Calculated properties

When interstitial O in amorphous Ga-Zn oxide (Ga:Zn = 1:1) is calculated with DD-PBE0 (remark: a learned potential made the glass; not checked against measurements; it may sooner change its charge at most sites; a lower hop is often missed), the standard deviation over sites of the lowest single-hop barrier (charge 0, the O-O bond passes to another pair of O) is 0.19 eV.
We ran HISS on two H trapped at one O vacancy in amorphous In–Ga–Zn–O with an In:Ga:Zn cation ratio of 3:1:2 (remark: a learned potential made the glass; not checked against measurements; a larger cell would probably lower r2SCAN's barrier at most sites) and found that its between-site standard deviation of the lowest one-step barrier height ΔE‡ for converting a pair of M–H species to H$_{2}$ (net charge 0) is 0.31 eV.